{"compound": "monoclinic Sr3C4Te", "space_group": "C2/m, No. 12", "method": "r²SCAN", "remark": "or more", "mh* along the heaviest direction [m_e]": 50}
{"compound": "SrGa2SeS3", "space_group": "Fddd", "method": "r²SCAN", "mh* along the heaviest direction [m_e]": 2.97, "energy separation between the highest and second-highest valence bands at the VBM k-point [eV]": 0.03, "smallest energy separation to the next band among states near the valence band maximum [eV]": 0.00, "splitting between the spin-up and spin-down valence band maxima [eV]": 0.00}
{"compound": "Cs3RbTlAl3S8", "space_group": "C2", "method": "r²SCAN", "remark": "or more", "mh* along the heaviest direction [m_e]": 50}
{"compound": "KTb2I7", "space_group": "C2/m", "method": "r2SCAN+rVV10", "remark": "or more", "mh* along the heaviest direction [m_e]": 50}
{"compound": "rhombohedral Ca2BiI", "space_group": "R-3m, No. 166", "method": "r2SCAN+rVV10", "mh* along the heaviest direction [m_e]": 1.80, "energy separation between the highest and second-highest valence bands at the VBM k-point [eV]": 0.00, "smallest energy separation to the next band among states near the valence band maximum [eV]": 0.00, "splitting between the spin-up and spin-down valence band maxima [eV]": 0.00}
{"compound": "orthorhombic Be3TeSe2", "space_group": "Cmc2_1, No. 36", "method": "r2SCAN+rVV10", "mh* along the heaviest direction [m_e]": 1.04, "energy separation between the highest and second-highest valence bands at the VBM k-point [eV]": 0.04, "smallest energy separation to the next band among states near the valence band maximum [eV]": 0.00, "splitting between the spin-up and spin-down valence band maxima [eV]": 0.00}
{"compound": "monoclinic Ag2Al6AsP3S4", "space_group": "Pm, No. 6", "method": "r²SCAN", "mh* along the heaviest direction [m_e]": 4.61, "energy separation between the highest and second-highest valence bands at the VBM k-point [eV]": 0.21, "smallest energy separation to the next band among states near the valence band maximum [eV]": 0.04, "splitting between the spin-up and spin-down valence band maxima [eV]": 0.00}
{"compound": "monoclinic YSnF7", "space_group": "P2_1, No. 4", "method": "r2SCAN+rVV10", "remark": "or more", "mh* along the heaviest direction [m_e]": 50}